DFT results

compound	system	theory	remark	harmonic wavenumber (intensity-weighted mean) [cm-1]
α-cristobalite SiO₂(101) surface with 4.9 single silanol groups per nm²	band of the Si-O stretch of OH bonded to Si (mixed with the motion of the slab's own bonds; 4 modes per cell) at the reacting site after the step O-H* + SiMe3Cl → O-SiMe2Cl* + CH4, 1.6 nm² cell	rev-vdW-DF2	such values missed their lab check in r2SCAN+rVV10; the product may have lower forms	946